| Formula | Symmetry | System | Functional | Remark | Result |
|---|---|---|---|---|---|
| hydroxylated (101) face of α-cristobalite SiO2 with 4.9 OH nm⁻² present as single silanols | - | band of the bend of OH bonded to Si (mixed with the motion of the slab's own bonds; one mode per cell) at the reacting site after the step O-SiMe3* + SiH2Cl2 → O-SiH2Cl* + SiMe3Cl (earlier: SiMe3(NMe2) binds at O-H and loses NMe2 as HNMe2), 1.6 nm² per periodic cell | rev-vdW-DF2 | such values missed their lab check in r2SCAN+rVV10; the product may have lower forms; less sure, as it couples to atoms that were held | harmonic wavenumber 839 cm-1 |
| bare β-Si3N4(0001) | - | gain peak (mostly the C-C stretch of CH3 bonded to C) in the infrared difference spectrum (after less before, reacting groups only, field normal to the surface, 20 cm-1 line width) of the step Hf(NEtMe)4 → Hf(NEtMe)3* + NEtMe*, 1.5 nm² cell | r2SCAN+rVV10 | such values missed their lab check in r2SCAN+rVV10; the product may have lower forms | harmonic wavenumber 1005 cm-1 |
| sapphire (Al2O3) | - | C–vacancy defect pair (C_Al–Vac_Al), charge +2, C1 but nearly C3 symmetry, local vibrational mode: the 3rd highest of 3, mostly of atoms other than the defect's C | RPBE at r2SCAN's lattice | its lab check passed, but had no case like this; the ground state's spin is unsure | harmonic wavenumber 1078 cm-1 |
| zinc-blende GaP | F-43m | N on P's site next to Si on Ga's site, charge -1, Cs symmetry, local vibrational mode: the 2nd highest of 8 | HSE06 at r2SCAN's lattice | - | harmonic wavenumber (64-site cell, one k-point) 591 cm-1 |
| hydroxylated m-HfO2(001) surface at a bridging OH coverage of 7.6 nm⁻² | - | band of the skeletal bend at Hf bonded to six O (mixed with the skeletal bend at Mo bonded to Cl and five O; Mo-O stretch of O bonded to two Hf and Mo; one mode per cell) at the reacting site after the step O-H* + MoO2Cl2 → O-MoO2Cl* + HCl, 1.1 nm² per periodic cell | r2SCAN+rVV10 | such values missed their lab check in r2SCAN+rVV10; the product may have lower forms; less sure, as it couples to atoms that were held | harmonic wavenumber 631 cm-1; harmonic wavenumber with D in place of H 638 cm-1 |
| (111) face of germanium with one hydrogen atom chemisorbed on each outermost atom | - | band of the antisymmetric deformation of CH3 bonded to Si (6 modes per cell) at the reacting site after the step Ge-H* + SiMe3(NMe2) → Ge-SiMe3* + HNMe2, 1.2 nm² per periodic cell | PBEsol | the product may have lower forms | harmonic wavenumber (intensity-weighted mean) 1382 cm-1 |
| amorphous InGaZnO4 surface with 6.9 OH groups per nm² | - | band of the Al-O stretch of O bonded to Al and two Zn (one mode per cell) at the reacting site after the step O-AlCl2* + H2O → O-AlCl(OH)* + HCl (earlier: AlCl3 monomer binds at O-H and loses Cl as HCl), 1.2 nm² per periodic cell | rev-vdW-DF2 | such values missed their lab check in r2SCAN+rVV10; one small patch, and a learned potential made the glass; the product may have lower forms | harmonic wavenumber 801 cm-1 |
| wurtzite GaN | P63mc | interstitial F next to interstitial F, charge -2, Cs symmetry, local vibrational mode: the 2nd highest of 3 found about its light atoms, shared by the defect's F and F, in a phonon gap | PBEsol at r2SCAN's lattice | its lab check passed, but had no case like this | harmonic wavenumber (72-site cell, one k-point) 416 cm-1 |
| bare MgO(100) surface | - | band of the rock of CH3 bonded to N (the highest in wavenumber of 3 such; one mode per cell) at the reacting site after the step SiMe3(NMe2) → SiMe3* + NMe2*, 1.4 nm² per periodic cell | HSE06-D3(BJ) | such values missed their lab check in r2SCAN+rVV10; the product may have lower forms | harmonic wavenumber 1235 cm-1 |
| bare Al(111) surface | - | band of the C-C stretch of CH2 bonded to C and Ru (mixed with the C-C stretch of CH3 bonded to C; one mode per cell) at the reacting site after the step Ru(dmbd)(CO)3 → Ru(dmbd)(CO)2* + CO* (dmbd = 2,3-dimethylbutadiene), 1.1 nm² per periodic cell | r2SCAN+rVV10 | such values missed their lab check in r2SCAN+rVV10; the product may have lower forms | harmonic wavenumber 1290 cm-1 |
| O-covered Mo(110) (2×1, 0.5 ML, threefold hollows) | - | band of the bend of OH bonded to three Mo (the higher in wavenumber of 2 such; one mode per cell) at the reacting site after the step H2O → OH* + H* (H2O dissociates at a bond to H), 1.1 nm² per periodic cell | rev-vdW-DF2 | such values missed their lab check in r2SCAN+rVV10; the product may have lower forms | harmonic wavenumber 658 cm-1 |
| Si(111) covered with hydrogen except at the reacting site | - | band of the rock of BH2 bonded to Si (one mode per cell) at the reacting site after the step BH3(g) → BH2* + H* (at two neighbouring top atoms (bare Si and bare Si)), 1.2 nm² per periodic cell | rev-vdW-DF2 | the product may have lower forms | harmonic wavenumber 608 cm-1 |